Simulation summary

## Cr3Bi2 [R-3m]
r2SCAN results
D_calc: 10.31 g/cm^3
average distance from each atom to its closest neighbor: 2.445 angstrom
a-axis lattice constant: 5.846 angstrom
c-axis length: 18.73 angstrom
average distance from the Cr site to its 11 nearest neighbors: 2.783 angstrom

## BaMgOS [P6_3mc]
SevenNet-l3i5 (machine-learned potential) results
Hill-averaged shear modulus G_H: 22.88 GPa
VRH Young's modulus: 59.37 GPa
elastic stiffness constant C11: 76.97 GPa
elastic stiffness constant C12: 35.66 GPa
elastic stiffness constant C13: 35.25 GPa
elastic stiffness constant C33: 73.87 GPa

## AgCuCdSiSe4 [I-4], +3.6% uniaxial strain along [110]
HSE06 results
remark: without LO-TO splitting
highest-frequency Γ mode without LO–TO splitting: 406 1/cm

## LaPdZnGe2 [I-4m2]
r2SCAN results
remark: without LO-TO splitting
highest-frequency Γ mode without LO–TO splitting: 229 1/cm

## RuPb2 [I4/mcm], at 4.5 GPa
HSE06 results
lowest Γ-point phonon frequency excluding acoustic modes (imaginary reported as negative): 67.61 1/cm

## cubic TaC, +1.6% biaxial strain in the (110) plane
HSE06 results
theoretical band-gap energy: 0.00 eV

## CdMg3O4 [P-4m2]
HSE06 results
remark: without LO-TO splitting
highest-frequency Γ mode without LO–TO splitting: 640 1/cm

## NaCdP [P6_3/mmc]
vdW-DF3-opt1 results
theoretical band-gap energy: 0.22 eV